First-principles data

compound; symmetry; case; method; result
tetragonal Ag₂HgGeTe₄; I4̄2m, No. 121; -; r²SCAN+rVV10; volume 31.6 Å³/atom
trigonal ordered Sn₀.₂₅Ge₀.₇₅O₂ (101̄1); P3₂21, No. 154; -; r2SCAN; surface energy 0.96 J/m2
tetragonal Ag₂MgSnS₄; P4̄2m, No. 111; -; HSE06; "complexity factor of the electrons in HSE06 1; electron mass in HSE06, in the lightest direction 0.23 mₑ; electron mass in HSE06, in the heaviest direction 0.27 mₑ; least vertical distance from the electrons' band to the next, near its edge, in HSE06 1.83 eV; assured complexity factor of the electrons in HSE06 0.9; assured density-of-states mass of the electrons in HSE06 0.23 mₑ"
orthorhombic Fe₂Sc₂Te₅; Cmc2₁, No. 36; -; r2SCAN; net moment 0.00 μB/atom
cubic IrSi (iridium monosilicide); P2₁3, No. 198; -; r2SCAN; bulk modulus 271 GPa
hexagonal ZrNi₃Ga₂ (101̄3); P6₃/mmc, No. 194; -; r2SCAN; work function 4.12 eV
tetragonal CuAl₃P₂Se₂; P4̄m2, No. 115; -; HSE06; lattice thermal conductivity in its best direction at 300 K by the Boltzmann equation in HSE06 10.89 W/(m K)
tetragonal Cs₂MgSnTe₄; I4̄2m, No. 121; -; r2SCAN; lattice thermal conductivity in its best direction at 300 K by the Boltzmann equation in r2SCAN 1.45 W/(m K)
chalcopyrite BeSnAs₂; I4̄2d, No. 122; -; evGW0; theoretical band gap 1.56 eV
Ta7B4C4; Immm; -; r2SCAN; "density 13.96 g/cm³; energy above competing phases -16 meV/atom; cohesive energy 8.16 eV/atom; states at Fermi level 0.17 per eV per atom"
rhombohedral ScCrO₃ (scandium chromite); R3c, No. 161; -; r²SCAN+U; "shear modulus 98 GPa; Young's modulus 254 GPa"
monoclinic Mn₅Fe₂; C2/c, No. 15; -; r2SCAN; "density 6.88 g/cm³; energy above competing phases 81 meV/atom; cohesive energy 3.56 eV/atom; states at Fermi level 0.54 per eV per atom"
NaGd2Te3; Immm; temperature: 300; Boltzmann equation in PET-OMat, on a structure that the potential relaxed and DFT didn't; "mean width of the phonons, as a share of their frequency, at 300 K by the Boltzmann equation in a learned potential 2.79 %; share of the lattice thermal conductivity that is tunnelling between modes at 300 K by the Boltzmann equation in a learned potential 1.74 %; share of the heat-carrying phonons' scattering that is by four-phonon collisions at 300 K by the Boltzmann equation in a learned potential 13.9 %; free path beyond which half of the heat is carried at 300 K by the Boltzmann equation in a learned potential 47.3 nm"
cubic CrRh₃; Pm3̄m, No. 221; -; r2SCAN; bulk modulus 241 GPa
orthorhombic RbAgO₂; Cmcm, No. 63; temperature: 300, carriers: electrons, doping: 19; r2SCAN; "ratio of the best axis's peak power factor with electrons at 300 K by AMSET to the worst axis's at that doping 14.2; peak figure of merit with electrons at 300 K for an assumed lattice 0.20; electrons' deformation potential 1.7 eV; electronic permittivity, as AMSET was given it 3.8; static permittivity, as AMSET was given it 6.4; polar phonon's effective energy 24 meV"
Nb6Co16Ge7; Fm-3m; -; r2SCAN; net moment 0.00 μB/atom